DFT (LDA) gives GaAlAg2SSe3 (#1) a V/N of 22.5 A^3/atom.

hybrid DFT (HSE06) gives PdCu2Al3 (P4/mmm) (-0.8% biaxial strain in the (001) plane) a density of states N(E) averaged over approximately EF ± 0.2 eV of 0.161 states/eV per atom.

DFT (LDA) gives ScTlRb2Cl6 (#123) a density of states N(E) averaged over approximately EF ± 0.2 eV of 0.155 states/eV per atom.

hybrid DFT (HSE06) gives Cd2PbSTe2 (#44) (ε_biax = +1% in the (001) plane) a cell parameter a of 4.534 Å, a lattice parameter b of 4.811 Å, a c of 19.54 Å, a density ρ of 5.605 g/cm^3, a mean nearest-neighbour (NN) spacing of 2.766 Å and a minimum distance from Te to its nearest neighbors of 2.823 Å.

hybrid DFT (HSE06) predicts that gadolinium orthogallate (#221) (remark: doubtful: the result may have an error that comes from the set-up or the analysis) has a lowest photon energy hν with α ≥ 10 μm⁻¹ of 6.067 eV, a reflectance (589 nm) of 11.35 %, a n(589 nm) of 2.016, a n(193 nm) of 2.323 and an imaginary refractive index (193 nm) of 0.442.

v2-sregTM gives Ru2MnMg (#166) a density of states N(E) averaged over approximately EF ± 0.4 eV of 0.993 states/eV per atom and a highest spin magnetic moment among all atomic sites of 2.414 μ_B.

r²SCAN+D3(BJ) gives C16H6S6 (C2/c) (remark: doubtful) an average electron effective mass of 2.99 m₀.

WC predicts that K2SrO2 (P-3m1) has a theoretical energy gap of 0.21 eV.

SevenNet-l3i5 (machine-learned potential) predicts that Au2Cu7 (#162) has a second-order elastic constant C44 of 32.74 GPa, a νH of 0.407, a longitudinal sound velocity vl (polycrystalline) of 4.176 km s⁻¹, a shear sound speed (polycrystalline) of 1.655 km s⁻¹ and an elastic-constant Debye temperature TD of 234.7 K.

mBJ predicts that TaScCa2O6 (#123) (remark: doubtful) has a hole effective mass (harmonic mean over directions) of 1.605 m₀.

PET-OMAD-S (machine-learned potential) gives Sc4Ag4Te7Se (R3m) a lowest zone-center optical phonon frequency (negative if imaginary) of 27.44 1/cm.

DFT (r2SCAN) gives Cu4NbHf3 (#123) (remark: doubtful) a net magnetization of 0.20 μB/atom.